## bare TiN(100), O atom (bonded to C; O-C 1.15 Å) of intact adsorbed W(CO)6, coverage 0.86 per nm²
r²SCAN on r²SCAN+rVV10 geometries results
Bader effective charge of oxygen in the ground state: -1.14 e

## bixbyite In2O3, O_i-O_i complex, charge -2, atom: O with 1 O at 1.50 Å and 2 In at 2.09 to 2.14 Å, part of the defect
r2SCAN meta-GGA results
ground-state partial charge on oxygen from Bader analysis: -0.72 e
Bader charge difference Δq of O (defective minus pristine crystal): 0.57 e

## InGaZnO4 (P2/m), Hf on In's site next to Zn on Ga's site, Ga and Zn ordered in rows, charge 0, on the In site with 6 O at 2.17 to 2.23 Å, atom: O with 3 Zn at 1.96 to 2.00 Å and 1 Hf at 2.22 Å, 2.0 Å from the defect
r2SCAN meta-GGA results
ground-state partial charge on oxygen from Bader analysis: -1.31 e
Bader charge difference Δq of O (defective minus pristine crystal): -0.01 e

## α-cristobalite SiO2 (101) with silanol number α_OH = 4.9 nm⁻² (single silanols), O atom (in C9H23HfN2O; bonded to C and Hf; accepting an H bond from O) of the adsorbed product of the step O-Hf(NEtMe)3* + iPrOH → O-Hf(NEtMe)2(OiPr)* + HNEtMe (earlier: Hf(NEtMe)4 binds at O-H and loses NEtMe as HNEtMe), adsorbed at a surface density of 0.61 × 10¹⁴ per cm²
r²SCAN on r²SCAN+rVV10 geometries results
remark: the product may have lower forms
Bader effective charge of oxygen in the ground state: -1.24 e
final-state Bader charge of O, including the core-hole charge: -0.72 e
screening electrons gained by the adsorbate with the core hole (Bader count, which overstates charge transfer): 0.13

## hydroxylated monoclinic HfO2(-111) surface (2.3 terminal OH/nm², 2.3 bridging OH/nm²), O atom (bonded to C, and to Hf of the surface) of intact adsorbed CF3COOH, adsorbed at a surface density of 0.76 × 10¹⁴ per cm²
r²SCAN on r²SCAN+rVV10 geometries results
remark: at best metastable, as a reacted form is lower; a bond of the surface opens
Bader effective charge of oxygen in the ground state: -1.26 e
final-state Bader charge of O, including the core-hole charge: -0.72 e
screening electrons gained by the adsorbate with the core hole (Bader count, which overstates charge transfer): 0.32

## sapphire (Al2O3), Si_Al defect, defect charge of +1
r2SCAN meta-GGA results
O Bader charge averaged over 3 atoms located 1.8 Å from the center of the defect: -1.66 e
O Bader charge averaged over 3 atoms located 1.9 Å from the center of the defect: -1.66 e
Bader partial charge q on one aluminum atom lying 2.6 Å from the defect center: 2.51 e
Al Bader charge averaged over 3 atoms located 2.8 Å from the center of the defect: 2.51 e
O Bader charge averaged over 3 atoms located 3.2 Å from the center of the defect: -1.67 e
Al Bader charge averaged over 2 atoms located 3.2 Å from the center of the defect: 2.51 e

## half-monolayer (2×1) phase of O in triply coordinated sites on Mo(110), O atom (bonded to C, and to 2 Mo of the surface) of intact adsorbed benzaldehyde, adsorbed at a surface density of 0.89 × 10¹⁴ per cm²
r²SCAN on r²SCAN+rVV10 geometries results
Bader effective charge of oxygen in the ground state: -1.10 e
final-state Bader charge of O, including the core-hole charge: -0.73 e
screening electrons gained by the adsorbate with the core hole (Bader count, which overstates charge transfer): 0.70

## HfSiO4 (No. 141), Si_Hf defect, defect charge of -2
r2SCAN meta-GGA results
Bader partial charge q on one oxygen atom lying 2.8 Å from the defect center: -1.47 e
Bader partial charge q on one silicon atom lying 2.9 Å from the defect center: 3.19 e
Bader partial charge q on one silicon atom lying 3.1 Å from the defect center: 3.19 e
Bader partial charge q on one hafnium atom lying 3.3 Å from the defect center: 2.72 e
Si Bader charge averaged over 2 atoms located 3.4 Å from the center of the defect: 3.18 e
Bader partial charge q on one hafnium atom lying 3.4 Å from the defect center: 2.72 e

## monoclinic HfO2(010) film with Mo(110) top and bottom electrodes and 5.6 × 10¹⁴ cm⁻² of extra oxygen, O atom (bonded to 4 Hf at 2.12 to 2.24 Å; 4.3 Å into the monoclinic HfO2(010) from the electrode's outer plane) in a stack
r2SCAN meta-GGA results
remark: one small model of the interface
Bader atomic charge Q_B(O) in the electronic ground state: -1.38 e
occupancy gain of the atom carrying the core hole (states within about ±1 eV of E_F): 0.00

## pristine RuAl (110) facet, O atom (bonded to H and C, and to Ru of the surface) of intact adsorbed acetic acid, adsorbed at a surface density of 1.00 × 10¹⁴ per cm²
r²SCAN on r²SCAN+rVV10 geometries results
Bader effective charge of oxygen in the ground state: -1.18 e
final-state Bader charge of O, including the core-hole charge: -0.80 e
screening electrons gained by the adsorbate with the core hole (Bader count, which overstates charge transfer): 0.60

## B4 ZnO, Sn_Zn-Al_Zn complex, defect charge of +1
r2SCAN meta-GGA results
Bader partial charge q on one oxygen atom lying 1.2 Å from the defect center: -1.44 e
Bader partial charge q on one oxygen atom lying 2.0 Å from the defect center: -1.45 e
O Bader charge averaged over 2 atoms located 2.7 Å from the center of the defect: -1.28 e
Bader partial charge q on one zinc atom lying 2.7 Å from the defect center: 1.26 e
Zn Bader charge averaged over 2 atoms located 2.9 Å from the center of the defect: 1.27 e
O Bader charge averaged over 2 atoms located 3.0 Å from the center of the defect: -1.44 e

## β-Si3N4(0001) (6.0 NH2/nm², 6.0 NH/nm²), O atom (in CH3O3S, which has no bond to the surface; bonded to S; accepting an H bond from N; one of 3 alike) of reacted MeSO3H (split into CH3O3S (with no bond to the surface) and H (on N)), adsorbed at a surface density of 0.67 × 10¹⁴ per cm²
r²SCAN on r²SCAN+rVV10 geometries results
remark: other products may be lower
Bader effective charge of oxygen in the ground state: -1.37 e
final-state Bader charge of O, including the core-hole charge: -0.77 e
screening electrons gained by the adsorbate with the core hole (Bader count, which overstates charge transfer): 0.09
peak-to-peak variation of the initial-state oxygen 1s shift among like atoms: 0.21 eV